{"compound": "TiCr2AlC2", "space_group": "P63/mmc", "method": "r2SCAN meta-GGA", "net magnetic moment [μB per atom]": 0.00}
{"compound": "Sc5Ge3", "space_group": "P6_3/mcm", "method": "r2SCAN+rVV10", "net magnetic moment [μB per atom]": 0.00}
{"compound": "BiInTe", "space_group": "Pnma", "method": "HSE06 hybrid DFT", "net magnetic moment [μB per atom]": 0.00}
{"compound": "rock-salt BaS", "space_group": "Fm-3m", "method": "r2SCAN meta-GGA", "net magnetic moment [μB per atom]": 0.00}
{"compound": "olivine-type sodium lutetium germanate", "method": "HSE06 hybrid DFT", "net magnetic moment [μB per atom]": 0.00}
{"compound": "Ir2Al", "space_group": "Pnma", "method": "r2SCAN meta-GGA", "net magnetic moment [μB per atom]": 0.00}
{"compound": "GdAu2", "space_group": "I4/mmm", "method": "r2SCAN meta-GGA", "net magnetic moment [μB per atom]": 0.00}
{"compound": "Ca3Fe3N5", "space_group": "P1", "method": "r2SCAN meta-GGA", "net magnetic moment [μB per atom]": 0.00}